Calculated properties

thermal ALD of TiSi₂ films on a (021)-oriented, Si-terminated C49-TiSi₂ substrate (axes a < c < b) by successive exposures to Ti(CH₃)Cl₃ and Si₃H₈, doses: 10 Pa for 2 s then 100 Pa for 10 s, with 5 s purges by a mean-field microkinetic model on optB88-vdW//rev-vdW-DF2 (worse than guessing on published processes) (remark: this model missed its lab check; the model has no sink for the precursor's carbon, so any that stays limits growth; no growth of TiSi2, with solid C favoured; that may be false, as this functional puts deposition too far uphill) → net growth per cycle (GPC) of Si at 100 °C 0.00 atoms/nm², net growth per cycle (GPC) of Ti at 100 °C 0.00 atoms/nm², net growth per cycle (GPC) of Si at 200 °C 0.00 atoms/nm², net growth per cycle (GPC) of Ti at 200 °C 0.00 atoms/nm², net growth per cycle (GPC) of Si at 300 °C 0.00 atoms/nm², net growth per cycle (GPC) of Ti at 300 °C 0.00 atoms/nm²
thermal ALD of ZrSi2 on Si-terminated ZrSi2(021) (axes c < a < b) from Zr(CH3O)(MeCp)2(CH3), then Si2Cl6, then H2, doses: 10 Pa for 2 s then 100 Pa for 10 s then 100 Pa for 10 s, with 5 s purges by a mean-field microkinetic model on rev-vdW-DF2 (worse than guessing on published processes) (remark: this model missed its lab check; the model has no sink for the precursor's carbon, so any that stays limits growth; saturation is unsure, as dense layers rebuild the surface; no growth of ZrSi2, with solid C favoured; that may be false, as this functional puts deposition too far uphill) → net growth per cycle (GPC) of Si at 100 °C 0.0072 atoms/nm², net growth per cycle (GPC) of Zr at 100 °C 0.00 atoms/nm², net growth per cycle (GPC) of Si at 200 °C 0.0057 atoms/nm², net growth per cycle (GPC) of Zr at 200 °C 0.00 atoms/nm²